Simulation summary

Calculations on TiRu7O16 (space group Immm) with DFT (r2SCAN) yield a ⟨q_Bader⟩(Ti) of 2.35 e, a ⟨q_Bader⟩(Ru) of 1.90 e and a ⟨q_Bader⟩(O) of -0.98 e.
Calculations on ScCo4Cu (space group F-43m) with DFT (r2SCAN) yield a ⟨q_Bader⟩(Sc) of 1.55 e, a ⟨q_Bader⟩(Co) of -0.34 e and a ⟨q_Bader⟩(Cu) of -0.17 e.